transition-state theory on r2SCAN+rVV10 gives the reaction [C4H9S]* + HfCp(OMe)3 → OMe* + [C4H9S]Hf(C5H5)(OMe)2 (HfCp(OMe)3 = (cyclopentadienyl)trimethoxohafnium) at a full inhibitor layer of butanethiol (bound by BuSH + OH* → C4H9S* + H2O; 3.3 per nm²) on amorphous HfO2 with 6.7 OH per nm² (1.19 nm² cell, gas at 10 Pa) (remark: not checked against measurements; from a constrained structure, not a true saddle; in the adsorbed product the ligand only bridges to the surface; one patch of a glass that a learned potential made; with estimated vibrations) a log10 of the net rate per site in s⁻¹ at 150 °C, ignoring competing reactions of -1.7, a log10 of the net rate per site in s⁻¹ at 250 °C, ignoring competing reactions of -2.8 and a log10 of the net rate per site in s⁻¹ at 350 °C, ignoring competing reactions of -3.5.
r2SCAN+rVV10 gives Mo(CO)6 adsorbed on a full inhibitor layer of butylamine (bound by BuNH2 → C4H10N* + ½ H2; 5.6 per nm²), less one molecule per cell, on bare TiN(100) (1.78 nm² cell) (remark: not checked against measurements; the adsorbed precursor has a lower state, perhaps behind a barrier) an adsorption energy for molecular (undissociated) adsorption, negative if favourable of -0.48 eV.
transition-state theory on ωB97M-V//r2SCAN+rVV10 predicts that the reaction O-H* + HfCp(NMe2)3 → O-Hf(C5H5)(NMe2)2* + HNMe2 (HfCp(NMe2)3 = (cyclopentadienyl)tris(dimethylamido)hafnium) on α-cristobalite SiO$_2$(101) surface with a single-silanol density of 4.9 nm⁻² (1.63 nm² supercell, gas pressure 10 Pa) (remark: r2SCAN+rVV10 missed its lab check on sticking probabilities; a lower path may exist) has a log10 of the net rate per site in s⁻¹ at 150 °C, ignoring competing reactions of 4.1, a log10 of the net rate per site in s⁻¹ at 250 °C, ignoring competing reactions of 4.1, a log10 of the net rate per site in s⁻¹ at 350 °C, ignoring competing reactions of 3.9 and a log10 of the net rate per site in s⁻¹ at 450 °C, ignoring competing reactions of 3.5.
transition-state theory on optB88-vdW//r2SCAN+rVV10 predicts that the reaction [C5H4N]* + Mo(cht)(CO)3 → [C5H4N]Mo(cht)(CO)2* + CO (Mo(cht)(CO)3 = tricarbonyl(cycloheptatriene)molybdenum) at a full inhibitor layer of pyridine (bound by pyridine → C5H4N* + ½ H2; 4.7 per nm²) on bare W(110) (1.48 nm² cell, gas at 10 Pa) (remark: not checked against measurements; a higher saddle may lie on the way; a spectator ligand has slipped on or left its metal; an unconfirmed saddle; with estimated vibrations) has a base-10 logarithm of the unimolecular rate constant from the adsorbed state in s⁻¹ at 250 °C of -17.1.
r2SCAN+rVV10 predicts that the reaction [C2H3O2]* + HfCp2Me2 → Me* + [C2H3O2]Hf(C5H5)2Me* (HfCp2Me2 = bis(cyclopentadienyl)dimethylhafnium) at a full inhibitor layer of acetic acid (bound by AcOH → C2H3O2* + ½ H2; 6.7 per nm²) on clean (111) facet of Cu (simulation cell cross-section 1.48 nm²) (remark: not checked against measurements) has a transition-state energy relative to the separated reactants of 1.40 eV and an E$_a$ from the adsorbed state of 1.86 eV.
optB88-vdW//r2SCAN+rVV10 gives the reaction [C8H17S]* + HfCl4 → Cl* + [C8H17S]HfCl3 at a full inhibitor layer of 1-octanethiol (bound by OctSH → C8H17S* + ½ H2; 5.7 per nm²) on clean (0001) facet of Ru (simulation cell cross-section 1.57 nm²) (remark: not checked against measurements; the top may be a constrained point on the way into the layer) a transition-state energy relative to the separated reactants of 2.76 eV.